Co₃Fe₅(100) surface (I4/mmm), t_film = 4.0 Å
functional: PBEsol
remark: doubtful
electron spin polarization in an energy window around EF: -60.97 %

PdCoRh₂Sc₄ (R3̄m), neutral point defect Co_Pd, 32-atom host supercell
functional: HISS
electron spin polarization in an energy window around EF: 47.46 %
maximum local spin moment: 1.733 μ_B

Al₂CoRh₂CrTi₂ (P4̄m2), point defect Ru_Rh (site 1 of 2), 1/8 substitution
functional: r2SCAN
remark: doubtful: the average over energy may be far from the value at the Fermi level itself, and can even change the other way
electron spin polarization in an energy window around EF: -14.79 %

GaIrSr₂O₆ (C2/m), neutral point defect Oᵢ, 30-atom host supercell
functional: r2SCAN
electron spin polarization in an energy window around EF: -72.66 %

Ir₃Ca₅O₁₂ (P6̄2m), point defect Fe_Ir, 1/6 substitution
functional: r2SCAN
electron spin polarization in an energy window around EF: 13.30 %
net μ_spin per cell: 1.679 μ_B
maximum local spin moment: 3.424 μ_B

Sn₂VMoS₈ (P3m1), point defect Br_S (site 2 of 8), 1/32 substitution
functional: LDA
remark: doubtful: the average over energy may be far from the value at the Fermi level itself, and can even change the other way
electron spin polarization in an energy window around EF: -10.47 %

WNbTiO₈ (Amm2), point defect Zr_Nb, 1/4 substitution
functional: PBEsol
electron spin polarization in an energy window around EF: -40.47 %

CoIr₂Ru(100) surface (I4/mmm), t_film = 5.6 Å
functional: PBEsol
remark: doubtful: the cells may be in different spin or electronic states, so their differences needn't come from the stated change
electron spin polarization in an energy window around EF: -3.88 %
maximum local spin moment: 1.209 μ_B

Heusler Co₂MnSi, point defect Ta_Co, 1/16 substitution
functional: HSE06
remark: doubtful: the average over energy may be far from the value at the Fermi level itself, and can even change the other way
electron spin polarization in an energy window around EF: 26.72 %

CoF₂ (cobalt(II) fluoride) (Pa3̄), neutral point defect V_Co, 24-atom host supercell
functional: r2SCAN
remark: not the ground state
electron spin polarization in an energy window around EF: -99.78 %
net μ_spin per cell: 23 μ_B
maximum local spin moment: 2.953 μ_B

MnCoGe (P63/mmc), (11-20) surface, 6.0 Å film
functional: PBEsol
remark: doubtful
electron spin polarization in an energy window around EF: -15.30 %

In₅Ti₄Sc(110) surface (P4/mmm), t_film = 8.5 Å
functional: PBEsol
remark: doubtful
electron spin polarization in an energy window around EF: 3.21 %
maximum local spin moment: 0.509 μ_B